Calculated properties

Q: What does LDA give for YAlN2 (space group P3m1)?
A: The mean electron effective mass is 0.25 electron masses.

Q: What does LDA (VWN) give for zinc-blende SiC (+2% uniaxial strain parallel to [110])?
A: The mean electron effective mass is 0.30 electron masses.
When unstrained SiC (3C, F-43m) is measured, the electron mass is 0.32 m_e (conductivity).

Task: estimate the PBE result for monoclinic HfO2 (space group P21/c).
Answer: mean electron effective mass 1.46 electron masses

Q: What does PBE+D3(BJ) give for Sb2PClI2 (space group Pmc21) (lattice parameters set to Sb2AsClI2 values) (remark: doubtful)?
A: The mean electron effective mass is 0.50 electron masses.

Task: estimate the PBEsol result for Hf2N2O (space group I4/mmm) (remark: doubtful).
Answer: mean electron effective mass 0.31 electron masses

Task: estimate the GLLB-SC result for HfSi4C5 (space group I-4).
Answer: mean electron effective mass 0.93 electron masses

Task: estimate the LDA result for Ge2Sc2Se5 (space group P-3m1).
Answer: mean electron effective mass 0.23 electron masses

Q: What does GLLB-SC give for willemite-II Si3N4 (space group I-43d)?
A: The mean electron effective mass is 0.67 electron masses.
When Si3N4 (amorphous) is measured, the electron mass is 0.5 m_e (film, approximate value).

Q: What does mBJ give for In4SiO8 (space group C2/m) (at 1.5 GPa)?
A: The mean electron effective mass is 0.34 electron masses.

Q: What does PBEsol give for MgZnGe2O6 (space group R3) (+2.4% uniaxial strain parallel to [11-20])?
A: The mean electron effective mass is 0.27 electron masses.

Task: estimate the PBEsol result for KInP2S7 (space group C2) (+3% biaxial strain in (010), no Poisson relaxation).
Answer: mean electron effective mass 1.14 electron masses

Q: What does PBE give for HfGeO4 (space group P-4m2)?
A: The mean electron effective mass is 0.24 electron masses.